Calculated properties

## Na6Au7Cd16 (Fm-3m)
r²SCAN results
bandgap calculated with spin–orbit coupling (SOC): 0.00 eV

## Hf3MnRu2 (#123)
r²SCAN results
bandgap calculated with spin–orbit coupling (SOC): 0.00 eV

## Sc6Cu5Au (#65)
r²SCAN results
bandgap calculated with spin–orbit coupling (SOC): 0.00 eV

## Nb4C2BiS (#187)
r²SCAN results
bandgap calculated with spin–orbit coupling (SOC): 0.00 eV